Calculated properties

In3GaAs2Sb2 (#25), uniaxial strain ∥ [010]: +0.5% / r2SCAN / energy relative to the unstrained cell 0.200 meV/atom / uniaxial stress, positive in tension 0.377 GPa
SnPbMg2Se2Te2 (#156), (0001) plane strained biaxially by -3%, remaining dimensions unchanged / r2SCAN / calculated band gap 0.95 eV
BaMgSbH (P4/nmm) / PBEsol+D3 / elastic Debye temperature 265.0 K
Mg4ZnSeTe4 (#8) / HSE06 / calculated smallest direct gap 2.937 eV